DFT results

Task: estimate the PBE result for niobium diboride (P6/mmm) (constrained to the VB2 lattice).
Answer: average DOS within approximately ±0.2 eV of the Fermi level 0.245 states/eV per atom and mean Fermi speed 10.20 10⁵ m/s

Task: estimate the PW91 result for boron arsenide (P63/mmc).
Answer: average DOS within approximately ±0.2 eV of the Fermi level 0.320 states/eV per atom, mean Fermi speed 11.05 10⁵ m/s and E − EZB 1019 meV per atom

Q: What does PBE give for TaIr3 (Pm-3m) (constrained to the ZrIr3 lattice)?
A: The average DOS within approximately ±0.2 eV of the Fermi level is 0.390 states/eV per atom, the mean Fermi speed is 5.704 10⁵ m/s, the Hill-averaged shear modulus GH is 183.3 GPa, the Hill-averaged Young's modulus is 447.5 GPa, the c11 is 456.4 GPa and the c12 is 172.3 GPa.

Q: What does PBE give for Ta3S4 (C2/m) (+2% strain along the [100] axis, no transverse cell relaxation)?
A: The average DOS within approximately ±0.2 eV of the Fermi level is 0.411 states/eV per atom, the E_strained − E_unstrained is 3.896 meV per atom and the axial stress under uniaxial loading (tensile positive) is 3.474 GPa.

Task: estimate the WC result for Zr2Rh4AlSb (R-3m) ((0001) biaxial strain, ε = +2%).
Answer: average DOS within approximately ±0.2 eV of the Fermi level 0.491 states/eV per atom

Q: What does PBEsol give for ScTaGe4 (F222)?
A: The average DOS within approximately ±0.2 eV of the Fermi level is 0.354 states/eV per atom.

Q: What does PBEsol give for Au3Ag2Sn (C2/m)?
A: The average DOS within approximately ±0.2 eV of the Fermi level is 0.230 states/eV per atom.

Q: What does PBEsol give for LiTiO2 (R-3m)?
A: The average DOS within approximately ±0.2 eV of the Fermi level is 0.517 states/eV per atom and the mean Fermi speed is 2.966 10⁵ m/s.

Q: What does PBE give for Ga2PBi (R3m)?
A: The average DOS within approximately ±0.2 eV of the Fermi level is 0.170 states/eV per atom and the mean Fermi speed is 4.452 10⁵ m/s.

Task: estimate the LDA result for LaGe2 (P6/mmm).
Answer: average DOS within approximately ±0.2 eV of the Fermi level 0.708 states/eV per atom and mean Fermi speed 5.195 10⁵ m/s

Task: estimate the PBE+D2 result for Fe3Pd5 (Pmm2).
Answer: average DOS within approximately ±0.2 eV of the Fermi level 0.803 states/eV per atom, degree of spin polarisation around EF -63.80 % and maximum local spin moment 3.113 μB

Q: What does PBEsol give for Fe2CoNi (Pmmm) (-0.5% axial strain in the [010] direction)?
A: The average DOS within approximately ±0.2 eV of the Fermi level is 1.095 states/eV per atom, the mean Fermi speed is 2.797 10⁵ m/s, the degree of spin polarisation around EF is -39.65 % and the maximum local spin moment is 2.504 μB.

Task: estimate the RPBE+SOC result for TaNbVC2 (R3m).
Answer: average DOS within approximately ±0.2 eV of the Fermi level 0.401 states/eV per atom

Q: What does PBE give for TiNiTe4 (P2/m)?
A: The average DOS within approximately ±0.2 eV of the Fermi level is 0.740 states/eV per atom.

Q: What does MS2 give for LaNi3B2 (P6/mmm)?
A: The average DOS within approximately ±0.2 eV of the Fermi level is 0.712 states/eV per atom.

Task: estimate the PW91 result for SnHgSeTe (Pmm2).
Answer: average DOS within approximately ±0.2 eV of the Fermi level 0.199 states/eV per atom and mean Fermi speed 6.707 10⁵ m/s

Q: What does PBEsol give for Ag3Zn3Sn2 (Pmm2)?
A: The average DOS within approximately ±0.2 eV of the Fermi level is 0.296 states/eV per atom.

Q: What does PBE give for LaNi2Si2 (I4/mmm) (constrained to the LaNi2Ge2 lattice)?
A: The average DOS within approximately ±0.2 eV of the Fermi level is 0.785 states/eV per atom.

Q: What does rev-vdW-DF2 give for SnGeSe4 (P-3m1)?
A: The average DOS within approximately ±0.2 eV of the Fermi level is 0.266 states/eV per atom.

Q: What does r²SCAN give for Fe3Co (P4/mmm)?
A: The average DOS within approximately ±0.2 eV of the Fermi level is 0.336 states/eV per atom, the mean Fermi speed is 5.862 10⁵ m/s, the degree of spin polarisation around EF is -20.86 % and the maximum local spin moment is 2.749 μB.

Task: estimate the LAK result for MoSnS4 (Cmmm) (P = 3 GPa).
Answer: average DOS within approximately ±0.2 eV of the Fermi level 0.413 states/eV per atom

Q: What does optB88-vdW give for SiGe (P63/mmc) (remark: doubtful)?
A: The average DOS within approximately ±0.2 eV of the Fermi level is 0.360 states/eV per atom.

Task: estimate the PBEsol result for NbTaC (R3m).
Answer: average DOS within approximately ±0.2 eV of the Fermi level 0.654 states/eV per atom and mean Fermi speed 3.769 10⁵ m/s

Q: What does PBEsol give for TiNbRh4 (F-43m) (constrained to the TiNbCo4 lattice) (remark: doubtful)?
A: The average DOS within approximately ±0.2 eV of the Fermi level is 1.069 states/eV per atom.